{"formula": "clean (110) surface of tungsten", "case": "one impact of a neutral 25 eV O atom, normal incidence, impact line 0.87 Å from a top W atom and 0.84 Å from another W atom 2.1 Å below the top, slab at 0 K", "xc": "PBEsol molecular dynamics", "remark": "not checked against measurements; one trajectory, not a mean", "kinetic energy of the reflected O [eV]": 17.41, "share of its energy that the reflected O keeps [%]": 69.6}